At the r²SCAN level, Zr₃AlC (space group Pm3̄m) shows a cell volume per atom of 18.5 Å3/atom.